Calculated properties

SevenNet-0 (machine-learned potential) run on Sn3FeRe2 [Cmmm, no. 65] finished: volume = 20.1 Å³ per atom
PBEsol run on MoNbN [P4/nmm, no. 129], (001) plane strained biaxially by +1% finished: density of states within about 0.2 eV of the Fermi level = 0.315 states/eV per atom, energy relative to the unstrained cell = 5.137 meV/atom, mean in-plane stress, positive in tension = 6.417 GPa